First-principles data

DFT (LDA) predicts that ThSi2-type yttrium disilicide in #141 (remark: doubtful: it includes the strain energy of another functional's geometry) has a formation energy of -0.62 eV per atom. DFT-r2SCAN predicts that the (101) face of Ni4CoFe5 in #83 (8.9 Å film) has a work function of 4.09 eV. DFT-HSE06 gives Zr2SiGeO8 in #119 a bulk modulus of 221 GPa. DFT-r2SCAN gives the (100) face of Cu5AgNi in #107 (3.9 Å film) a density of states within about 0.2 eV of the Fermi level of 0.396 states/eV per atom, a spin polarisation near the Fermi level of -14.20 % and a largest spin moment on one atom of 0.886 μB.